Simulation summary

La₂Rh₃IrGe₄ (#115) | DFT (r2SCAN) | interband part of Im ε(ω) at a photon energy of 3 eV 12 | interband part of Im ε(ω) at a photon energy of 5 eV 9.1
alpha-lead fluoride | DFT (r2SCAN) | average volume of lead atoms by Bader partitioning 20.1 Å^3 | average volume of fluorine atoms by Bader partitioning 13.9 Å^3
calcium ferrite-type strontium scandate | DFT (r2SCAN) | scandium 3d occupation number per atom 1.2 | centre of gravity of the occupied Sc 3d states with respect to the top of the valence band -2.16 eV | oxygen 2p occupation number per atom 5.1 | centre of gravity of the occupied O 2p states with respect to the top of the valence band -1.65 eV
GdCuGa₃ (#107) | DFT (r2SCAN) | magnetization M 0.00 Bohr magnetons per atom